{"formula": "intermetallic NiPt2", "sg": "P-3m1", "xc": "r2SCAN+rVV10", "elastic shear modulus [GPa]": 98, "Young's modulus [GPa]": 259}
{"formula": "NaLi10Ca4NbSi4S20", "sg": "C2", "xc": "r2SCAN+rVV10", "elastic shear modulus [GPa]": 20, "Young's modulus [GPa]": 53}